Simulation summary

amorphous SiO2 surface model (OH coverage = 4.1 nm⁻²), band of the bend of CH bonded to two C and Hf (mixed with the C-C stretch of CH bonded to two C and Hf; the 4th highest in wavenumber of 6 such; 2 modes per cell) at the reacting site after the step O-H* + (O)2Hf(C5H5)(NMe2)* → (O)3Hf(C5H5)* + HNMe2 (earlier: HfCp(NMe2)3 binds at O-H and loses NMe2 as HNMe2, then the grafted group loses NMe2 as HNMe2 to another O-H), cell covering 1.5 square nanometres by rev-vdW-DF2 (remark: such values missed their lab check in r2SCAN+rVV10; one small patch, and a learned potential made the glass; the product may have lower forms) → mean harmonic wavenumber weighted by IR intensity 1008 1/cm